Simulation summary

With DD-PBE0 on HSE06 geometries, we obtain for La on Zr's site next to interstitial H in monoclinic ZrO2 (space group P21/c) (charge +1, spin 1/2, about C1 symmetry, nucleus: Zr with 7 O at 2.03 to 2.32 Å, 3.95 Å from the atom with the most spin) (remark: a lower, rearranged state exists) a ⁹¹Zr quadrupole coupling constant CQ of 24.9 MHz and a N↑ − N↓ in the atom's Voronoi cell of 0.006 electrons.